DFT results

compound	symmetry	method	bulk modulus K [GPa]
PrAgAl2	R-3m	r²SCAN	83